First-principles data

rev-vdW-DF2 gives Ir5Pt (No. 65) an electronic density of states near the Fermi level (within about 0.2 eV) of 1.010 states/eV per atom.
r²SCAN+D3(BJ)-ATM predicts that Au4Ca2MgSr (10-10) (No. 166) (7.2 Å film) (remark: doubtful) has an electronic density of states near the Fermi level (within about 0.2 eV) of 0.521 states/eV per atom.
r²SCAN gives the (110) surface of Mg4MnPd5 (P4/mmm) (4.3 Å film) (remark: not the ground state; doubtful) an electronic density of states near the Fermi level (within about 0.2 eV) of 0.356 states/eV per atom.
HSE06 gives Ir3Ti4 (10-10) (No. 176) (12.9 Å film) an electronic density of states near the Fermi level (within about 0.2 eV) of 0.377 states/eV per atom.
r²SCAN predicts that the (001) surface of NpB12 (Fm-3m) (7.4 Å film) has an electronic density of states near the Fermi level (within about 0.2 eV) of 0.233 states/eV per atom, a degree of spin polarisation around EF of -32.95 % and a highest spin moment of any atom of 3.028 μ_B.
HSE06 predicts that Ba3Cu2Pd2 (010) (No. 12) (4.4 Å film) has an electronic density of states near the Fermi level (within about 0.2 eV) of 0.457 states/eV per atom.
vdW-DF2 predicts that GaPt5Zn4 (101) (No. 123) (5.6 Å film) has an electronic density of states near the Fermi level (within about 0.2 eV) of 0.302 states/eV per atom.
r²SCAN predicts that Ga5Mn2 (100) (No. 127) (8.7 Å film) has an electronic density of states near the Fermi level (within about 0.2 eV) of 0.474 states/eV per atom, a degree of spin polarisation around EF of -19.45 % and a highest spin moment of any atom of 3.461 μ_B.
r²SCAN gives RhRuSi2Sr (100) (No. 119) (8.3 Å film) an electronic density of states near the Fermi level (within about 0.2 eV) of 0.488 states/eV per atom.
SOGGA gives C3Ti2W2 (No. 12) an electronic density of states near the Fermi level (within about 0.2 eV) of 0.346 states/eV per atom.
HISS gives Ga3LaPt (100) (No. 107) (8.7 Å film) an electronic density of states near the Fermi level (within about 0.2 eV) of 0.468 states/eV per atom.
HSE12s predicts that HfN5Y4 (110) (No. 87) (16.0 Å film) has an electronic density of states near the Fermi level (within about 0.2 eV) of 0.223 states/eV per atom.
r²SCAN+SOC gives Hg3Y (10-10) (No. 194) (11.3 Å film) an electronic density of states near the Fermi level (within about 0.2 eV) of 0.643 states/eV per atom.
r²SCAN gives a (100) surface slab of FeNi8Pt2 (about 12 Å thick (on the ordered crystal's own axes), with Mn for the outermost Pt) an electronic density of states near the Fermi level (within about 0.2 eV) of 0.905 states/eV per atom, a degree of spin polarisation around EF of -63.38 % and a highest spin moment of any atom of 4.061 μ_B.
r²SCAN+D3(BJ) gives a sheet of Zr2SSeTe2 (Pm) (2 layers) an electronic density of states near the Fermi level (within about 0.2 eV) of 0.113 states/eV per atom.
r²SCAN+rVV10 predicts that Ba2BiFeO6 (110) (No. 225) (11.7 Å film) (remark: not the ground state) has an electronic density of states near the Fermi level (within about 0.2 eV) of 0.045 states/eV per atom, a degree of spin polarisation around EF of 84.17 % and a highest spin moment of any atom of 2.871 μ_B.
SOGGA gives ScSeTe (010) (No. 63) (7.2 Å film) an electronic density of states near the Fermi level (within about 0.2 eV) of 1.522 states/eV per atom.
rev-vdW-DF2 predicts that a sheet of SnReS4 (Pmma) (2 layers) has an electronic density of states near the Fermi level (within about 0.2 eV) of 0.416 states/eV per atom.
r²SCAN+SOC gives C5NbZr5 (100) (No. 12) (9.8 Å film) an electronic density of states near the Fermi level (within about 0.2 eV) of 0.396 states/eV per atom.
r²SCAN+SOC gives the (10-10) surface of AgIn (P6/mmm) (13.1 Å film) (remark: doubtful) an electronic density of states near the Fermi level (within about 0.2 eV) of 0.375 states/eV per atom.
r²SCAN gives a (11-20) surface slab of AgBaSi (about 11 Å thick (on the ordered crystal's own axes), with Zn for the outermost Ag) an electronic density of states near the Fermi level (within about 0.2 eV) of 0.595 states/eV per atom.
vdW-DF2 predicts that Ag3La5 (110) (No. 123) (5.3 Å film) has an electronic density of states near the Fermi level (within about 0.2 eV) of 1.475 states/eV per atom.
rVV10 gives CuSc2Se (110) (No. 63) (10.8 Å film) an electronic density of states near the Fermi level (within about 0.2 eV) of 0.869 states/eV per atom.
HSE12s gives Co2Pt3 (110) (No. 139) (5.7 Å film) an electronic density of states near the Fermi level (within about 0.2 eV) of 0.366 states/eV per atom, a degree of spin polarisation around EF of -38.54 % and a highest spin moment of any atom of 2.704 μ_B.